DFT results

When the Mg_Cu-B_i pair in cubic copper in Fm-3m (108-site supercell) is calculated with RPBE on rescaled r2SCAN geometries (remark: not checked against measurements; the lone B has another site of nearly the same energy; only an order of magnitude, with no vibrational entropy), the base-10 logarithm of the mass-action constant for pair formation at 100 °C (dilute solution, concentrations per host atom) is 3.1 and the base-10 logarithm of the mass-action constant for pair formation at 400 °C (dilute solution, concentrations per host atom) is 2.2.